* LaHCl2 (P6_3/mmc): r²SCAN+rVV10 bulk elastic modulus 27 GPa
* LaZrN2 (R-3m): r²SCAN+rVV10 bulk elastic modulus 193 GPa